| formula | symmetry | functional | remark | result |
|---|---|---|---|---|
| KPrTe<sub>2</sub> (10-14) with a BP (110) overlayer | - | r2SCAN+rVV10 | - | interface separation energy 0.757 J/m2; shortest nearest-neighbor distance across the interface 2.40 angstrom; interfacial dipole 1.19 eV |
| Bi<sub>3</sub>Hf/amorphous Al<sub>2</sub>O<sub>3</sub> | - | r2SCAN | a learned potential made the glass; this method failed a lab check: effective work function on HfO₂ | metal gate effective work function 4.09 eV |
| Ca<sub>3</sub>V<sub>2</sub>O<sub>8</sub> (100) with a Co<sub>2</sub>Si (100) overlayer | - | r2SCAN+rVV10 | this method failed a lab check: work of separation | interface separation energy 1.67 J/m2 |
| Pm-3m AuZn(100) on Fm-3m CaO(100), fit 2 | - | r2SCAN+rVV10 with HSE06 band edges | this method failed a lab check: a barrier's change between two metals on one substrate | n-type barrier height 1.42 eV; p-type barrier height 3.89 eV |
| LaP (100) with a ZnF<sub>2</sub> (100) overlayer, fit 2 | - | r2SCAN+rVV10 | - | interface separation energy 1.02 J/m2; shortest nearest-neighbor distance across the interface 2.29 angstrom; interfacial dipole 1.65 eV |
| Ni<sub>3</sub>B (011) on a ferroelectric orthorhombic ZrO<sub>2</sub> (100) substrate | - | r2SCAN+rVV10 with HSE06 band edges | this method failed a lab check: a barrier's change between two metals on one substrate | n-type barrier height 1.64 eV; p-type barrier height 3.86 eV |
| Immm LiC(101) on Fm-3m BaO(100) | - | r2SCAN+rVV10 | - | interface separation energy 0.895 J/m2; shortest nearest-neighbor distance across the interface 1.95 angstrom; interfacial dipole 1.03 eV |
| junction between PbHfO<sub>3</sub> and Pb<sub>0.5</sub>Sr<sub>0.5</sub>ZrO<sub>3</sub> grown on PbHfO<sub>3</sub>(001) | - | a dielectric-dependent hybrid + spin-orbit coupling | this method failed a lab check: barrier for electrons | conduction band offset ΔE<sub>c</sub> (positive if lower in PbHfO<sub>3</sub>) 0.852 eV |
| 6H SiC (0001)B/Cu<sub>2</sub>O (111) | - | r2SCAN+rVV10 with HSE06 band edges | - | valence band offset ΔE<sub>v</sub> (positive if lower in Cu<sub>2</sub>O) 0.152 eV; conduction band offset ΔE<sub>c</sub> (positive if lower in Cu<sub>2</sub>O) 1.11 eV |
| Ge2 La1 Pt1 | #63 | r2SCAN | - | ΔH<sub>f</sub> -1.01 eV per atom |
| Mo3 Te4 | #148 | r2SCAN | - | shear modulus G 15 GPa; Young's modulus 39 GPa |
| ZrSe3 on PdS2 | - | r2SCAN+rVV10 with HSE06 band edges | this method failed a lab check: barrier for holes | valence band offset ΔE<sub>v</sub> (positive if lower in ZrSe<sub>3</sub>) -0.374 eV |
| Pm-3m PrMg(100) on R-3 La4Ti3O12(10-14), fit 2 | - | r2SCAN+rVV10 | this method failed a lab check: work of separation | interface separation energy 1.58 J/m2 |
| bilayer of Zr<sub>2</sub>AsTe<sub>2</sub> | - | r2SCAN+rVV10 | - | k<sub>n</sub> 52.3 GPa/nm; interlayer sliding stiffness 19.3 GPa/nm; spacing between the closest atomic planes of the two layers 3.25 angstrom |
| C3 Ti5 V1 | #12 | r2SCAN | - | density 4.72 g/cm3; formation energy with respect to competing phases 55 meV atom⁻¹; E<sub>coh</sub> 6.36 eV per atom; Fermi-level density of states 0.57 per eV per atom |
| α-rubidium azide | - | r2SCAN+rVV10 | - | shear modulus G 11 GPa; Young's modulus 29 GPa |